Computed values

formula, symmetry, method, remark, result
Ga₁₁Ti₂V₁₁O₄₈, #1, "r2SCAN with the gap of HSE06, with independent particles", -, film's extinction coefficient k at 193 nm 1.18; film's refractive index n at 193 nm 2.20
GeSiB₃₁As₃₁(10-11) surface, #160, r²SCAN, may be polar, surface energy 1.66 J/m2
Ra₂PbTiO₆, #225, "r2SCAN, without spin-orbit coupling, over all directions", -, electron effective mass 0.38 m_e
LaCu₂Be₂C, #139, r²SCAN, -, magnetic moment 0.00 μB/atom